Compound & Symmetry & Method & Electron effective mass [m_e] \\
\hline
Cl$_3$CsIKPd & Pm, no. 6 & HISS & 0.92 \\
BeCaTe$_3$Zn & P3m1, no. 156 & GGA-PBEsol & 0.15 \\